Computed values

We ran r²SCAN on Pd₄Zn₃Al (I4/mmm) and found that its formation energy is -0.67 eV/atom.